Simulation summary

| Compound | Symmetry | System | Method | Average DOS within approximately ±0.4 eV of the Fermi level [states/eV per atom] |
|---|---|---|---|---|
| TiNb2Al9 | C2/m | - | r2SCAN+rVV10 | 0.251 |
| ordered Si2.5Ge0.5C2 | Cm | N_C (site 4 of 4), 25% N doping | r²SCAN | 0.157 |